- Nb2V4Zn3N3 in C2/c: r²SCAN volume 11.9 Å³/atom
- quadruple perovskite GdCu₃Mn₄O₁₂: r2SCAN+U volume 9.6 Å³/atom
- monoclinic Li₂UV₂S₆ in C2/m: r²SCAN volume 18.9 Å³/atom
- monoclinic RbCu₂IBr₂ in P2₁/m: r2SCAN+rVV10 volume 28.3 Å³/atom
- tetragonal AlCrNbO₆ in P4₂nm: r2SCAN+U volume 10.0 Å³/atom
- Ba2CuAgN in P21/m: r2SCAN+rVV10 volume 25.8 Å³/atom
- orthorhombic Mg₆Pd₅Sb in Immm: r²SCAN volume 16.8 Å³/atom
- trigonal MnFe₂I₆Br₂ in P3̄: r2SCAN+U+rVV10 volume 39.1 Å³/atom